MACE-MPA-0 (machine-learned potential) gives the (100) surface of BaCoNiP2 (I-4m2) (3.8 Å film) a surface energy of 0.94 J/m².

vdW-DF-cx predicts that TiNiAl₂(112̄0) surface (P3m1, no. 156) (8.4 Å film) (remark: doubtful: it includes the strain energy of another functional's geometry) has a surface energy of 1.66 J/m².

HSE06 predicts that Pd₆SiSb₂(101̄0) surface (P6̄2m, no. 189) (6.0 Å film) (remark: doubtful: it includes the strain energy of another functional's geometry) has a surface energy of 0.92 J/m².

r²SCAN+rVV10 gives Cu₂ZnSiO₄(010) surface (C2/m, no. 12) (7.0 Å film) a surface energy of 1.09 J/m².

LDA predicts that SrHfP₂(112̄0) surface (R3m, no. 160) (7.6 Å film) (remark: doubtful: it includes the strain energy of another functional's geometry) has a surface energy of 1.13 J/m².

r2SCAN gives ScBiSe(110) surface (P4/nmm, no. 129) (10.8 Å film) a surface energy of 0.38 J/m².

MACE-MPA-0 (machine-learned potential) gives the (100) surface of Ir8Ni3 (C2/m) (8.1 Å film) a surface energy of 2.88 J/m².

r2SCAN predicts that TaV₄Mo₅(110) surface (P4/mmm, no. 123) (8.7 Å film) has a surface energy of 2.80 J/m².

PBEsol gives CdHg₂SeTe₂(100) surface (Imm2, no. 44) (11.3 Å film) a surface energy of 0.22 J/m².

PBEsol gives CrFe₅Al₄(101) surface (P4/mmm, no. 123) (11.0 Å film) (remark: doubtful) a surface energy of 2.80 J/m².

LDA gives VMn₅Ga₄(110) surface (P4/mmm, no. 123) (6.0 Å film) (remark: doubtful: it includes the strain energy of another functional's geometry) a surface energy of 2.22 J/m².

HSE06 gives the (10-10) surface of InSbTe2 (R-3m) (7.7 Å film) (remark: doubtful: it includes the strain energy of another functional's geometry) a surface energy of 0.19 J/m².